{"formula": "ZnSiO3", "sg": "Pnc2", "case": "(010) surface, 10.8 Å film", "xc": "hybrid DFT (HSE06)", "specific surface energy [J/m²]": 0.76}